Calculated properties

[TASK] CaNi2P2 in I4/mmm, tetragonal (remark: not checked against measurements): a-axis ρ₀λ figure of merit in the constant-mean-free-path approximation = 13.8 ×10⁻¹⁶ Ω m², (ρ₀λ)_c, constant mean free path = 10.1 ×10⁻¹⁶ Ω m², ρλ averaged over directions at constant λ = 12.3 ×10⁻¹⁶ Ω m²
[LAK] orthorhombic PtSi, r²SCAN geometry, b < a < c setting (remark: the lattice has imaginary phonons at 295 K in one or more functionals): a-axis ρ₀λ figure of merit in the constant-mean-free-path approximation = 15.1 ×10⁻¹⁶ Ω m², resistivity–mean free path product for transport along b, constant-λ approximation = 17.4 ×10⁻¹⁶ Ω m², (ρ₀λ)_c, constant mean free path = 18.7 ×10⁻¹⁶ Ω m², resistivity scaling figure of merit ρλ (constant-λ approximation, from orientation-averaged σ) = 16.9 ×10⁻¹⁶ Ω m²
[LAK] La3Pt4Zn4 in Immm, orthorhombic, r2SCAN-optimized geometry with lattice parameters a < b < c: a-axis ρ₀λ figure of merit in the constant-mean-free-path approximation = 13.3 ×10⁻¹⁶ Ω m², resistivity–mean free path product for transport along b, constant-λ approximation = 18.8 ×10⁻¹⁶ Ω m², (ρ₀λ)_c, constant mean free path = 28.0 ×10⁻¹⁶ Ω m², resistivity scaling figure of merit ρλ (constant-λ approximation, from orientation-averaged σ) = 18.3 ×10⁻¹⁶ Ω m²
[LAK] CaIn2 in P6_3/mmc, hexagonal, structure optimized with r2SCAN: a-axis ρ₀λ figure of merit in the constant-mean-free-path approximation = 62.1 ×10⁻¹⁶ Ω m², (ρ₀λ)_c, constant mean free path = 134 ×10⁻¹⁶ Ω m², resistivity scaling figure of merit ρλ (constant-λ approximation, from orientation-averaged σ) = 75.6 ×10⁻¹⁶ Ω m²
[r2SCAN+SOC] Pd5Sr in P6/mmm, hexagonal, structure optimized with r2SCAN: a-axis ρ₀λ figure of merit in the constant-mean-free-path approximation = 13.4 ×10⁻¹⁶ Ω m², (ρ₀λ)_c, constant mean free path = 7.37 ×10⁻¹⁶ Ω m², resistivity scaling figure of merit ρλ (constant-λ approximation, from orientation-averaged σ) = 10.5 ×10⁻¹⁶ Ω m²
[LAK] ZrAl3-type InPd3 in I4/mmm, tetragonal, structure optimized with r2SCAN: a-axis ρ₀λ figure of merit in the constant-mean-free-path approximation = 26.4 ×10⁻¹⁶ Ω m², (ρ₀λ)_c, constant mean free path = 30.8 ×10⁻¹⁶ Ω m², resistivity scaling figure of merit ρλ (constant-λ approximation, from orientation-averaged σ) = 27.7 ×10⁻¹⁶ Ω m²
[HSE06] TaPt3 in P21/m, r2SCAN structure, axes a < b < c: resistivity scaling figure of merit ρλ (constant-λ approximation, from orientation-averaged σ) = 31.8 ×10⁻¹⁶ Ω m²
[PBEsol] Ca2InPd2 in C2/c, monoclinic, r2SCAN-optimized geometry with lattice parameters b < c < a: resistivity scaling figure of merit ρλ (constant-λ approximation, from orientation-averaged σ) = 30.4 ×10⁻¹⁶ Ω m²
[HSE06] BaP2Ru2 in I4/mmm, tetragonal, structure optimized with r2SCAN: a-axis ρ₀λ figure of merit in the constant-mean-free-path approximation = 25.1 ×10⁻¹⁶ Ω m², (ρ₀λ)_c, constant mean free path = 32.8 ×10⁻¹⁶ Ω m², resistivity scaling figure of merit ρλ (constant-λ approximation, from orientation-averaged σ) = 27.3 ×10⁻¹⁶ Ω m²
[LAK] Heusler AlCu2Hf, structure optimized with r2SCAN: ρ₀λ product (constant mean free path approximation) = 11.9 ×10⁻¹⁶ Ω m²
[PBEsol] CIY in C2/m, monoclinic, r²SCAN geometry, b < a < c setting (remark: without dispersion, so weakly bound layers or chains may lie too far apart): resistivity scaling figure of merit ρλ (constant-λ approximation, from orientation-averaged σ) = 41.8 ×10⁻¹⁶ Ω m²
[r2SCAN] La5B2N6 in C2/m, r2SCAN structure, axes b < c < a: resistivity scaling figure of merit ρλ (constant-λ approximation, from orientation-averaged σ) = 66.1 ×10⁻¹⁶ Ω m²
[PBEsol] Be2Hf in P6/mmm, hexagonal (remark: not checked against measurements; the lattice has imaginary phonons at 295 K in one or more functionals): a-axis ρ₀λ figure of merit in the constant-mean-free-path approximation = 11.0 ×10⁻¹⁶ Ω m², (ρ₀λ)_c, constant mean free path = 6.89 ×10⁻¹⁶ Ω m², ρλ averaged over directions at constant λ = 9.16 ×10⁻¹⁶ Ω m²
[LAK] ZrSi2-type Ge2Hf, r²SCAN meta-GGA geometry, axes labelled b, a, c from longest to shortest: a-axis ρ₀λ figure of merit in the constant-mean-free-path approximation = 18.5 ×10⁻¹⁶ Ω m², resistivity–mean free path product for transport along b, constant-λ approximation = 44.4 ×10⁻¹⁶ Ω m², (ρ₀λ)_c, constant mean free path = 15.8 ×10⁻¹⁶ Ω m², resistivity scaling figure of merit ρλ (constant-λ approximation, from orientation-averaged σ) = 21.5 ×10⁻¹⁶ Ω m²
[r2SCAN] Bi5La3Mg in P6_3/mcm, hexagonal, structure optimized with r2SCAN (remark: without dispersion, so weakly bound layers or chains may lie too far apart): a-axis ρ₀λ figure of merit in the constant-mean-free-path approximation = 37.9 ×10⁻¹⁶ Ω m², (ρ₀λ)_c, constant mean free path = 22.4 ×10⁻¹⁶ Ω m², resistivity scaling figure of merit ρλ (constant-λ approximation, from orientation-averaged σ) = 30.8 ×10⁻¹⁶ Ω m²
[PBEsol] Lu8Te in P-62m, r2SCAN structure: a-axis ρ₀λ figure of merit in the constant-mean-free-path approximation = 42.5 ×10⁻¹⁶ Ω m², (ρ₀λ)_c, constant mean free path = 11.1 ×10⁻¹⁶ Ω m², resistivity scaling figure of merit ρλ (constant-λ approximation, from orientation-averaged σ) = 21.9 ×10⁻¹⁶ Ω m²
[r2SCAN] Mo3Pd2N in P4132, r2SCAN structure: ρ₀λ product (constant mean free path approximation) = 52.5 ×10⁻¹⁶ Ω m²
[r2SCAN] LaPdSb2 in P4/nmm, tetragonal, structure optimized with r2SCAN (remark: without dispersion, so weakly bound layers or chains may lie too far apart): a-axis ρ₀λ figure of merit in the constant-mean-free-path approximation = 13.3 ×10⁻¹⁶ Ω m², (ρ₀λ)_c, constant mean free path = 62.1 ×10⁻¹⁶ Ω m², resistivity scaling figure of merit ρλ (constant-λ approximation, from orientation-averaged σ) = 18.1 ×10⁻¹⁶ Ω m²
[r2SCAN+SOC] NiAs-type BiPt, structure optimized with r2SCAN: a-axis ρ₀λ figure of merit in the constant-mean-free-path approximation = 9.86 ×10⁻¹⁶ Ω m², (ρ₀λ)_c, constant mean free path = 13.7 ×10⁻¹⁶ Ω m², resistivity scaling figure of merit ρλ (constant-λ approximation, from orientation-averaged σ) = 10.9 ×10⁻¹⁶ Ω m²
[r2SCAN] Al4NiY in Cmcm, orthorhombic, r²SCAN meta-GGA geometry, axes labelled b, c, a from longest to shortest: a-axis ρ₀λ figure of merit in the constant-mean-free-path approximation = 12.3 ×10⁻¹⁶ Ω m², resistivity–mean free path product for transport along b, constant-λ approximation = 33.6 ×10⁻¹⁶ Ω m², (ρ₀λ)_c, constant mean free path = 14.6 ×10⁻¹⁶ Ω m², resistivity scaling figure of merit ρλ (constant-λ approximation, from orientation-averaged σ) = 16.7 ×10⁻¹⁶ Ω m²
[r2SCAN+SOC] Y11Ni4In9 in Cmmm, r2SCAN structure, axes c < a < b: a-axis ρ₀λ figure of merit in the constant-mean-free-path approximation = 46.1 ×10⁻¹⁶ Ω m², resistivity–mean free path product for transport along b, constant-λ approximation = 62.9 ×10⁻¹⁶ Ω m², (ρ₀λ)_c, constant mean free path = 14.7 ×10⁻¹⁶ Ω m², resistivity scaling figure of merit ρλ (constant-λ approximation, from orientation-averaged σ) = 28.4 ×10⁻¹⁶ Ω m²
[RPBE] B2 ScAl in Pm-3m (remark: not checked against measurements): ρ₀λ product (constant mean free path approximation) = 19.6 ×10⁻¹⁶ Ω m²
[r2SCAN] theta-CuGa2 in P4/mmm, tetragonal, structure optimized with r2SCAN: a-axis ρ₀λ figure of merit in the constant-mean-free-path approximation = 8.96 ×10⁻¹⁶ Ω m², (ρ₀λ)_c, constant mean free path = 13.1 ×10⁻¹⁶ Ω m², resistivity scaling figure of merit ρλ (constant-λ approximation, from orientation-averaged σ) = 10.0 ×10⁻¹⁶ Ω m²
[LAK] Ca5Ge3 in I4/mcm, tetragonal, structure optimized with r2SCAN (remark: the structure isn't fully relaxed; its Fermi surface is small, so slight doping could change this greatly): a-axis ρ₀λ figure of merit in the constant-mean-free-path approximation = 207 ×10⁻¹⁶ Ω m², (ρ₀λ)_c, constant mean free path = 173 ×10⁻¹⁶ Ω m², resistivity scaling figure of merit ρλ (constant-λ approximation, from orientation-averaged σ) = 194 ×10⁻¹⁶ Ω m²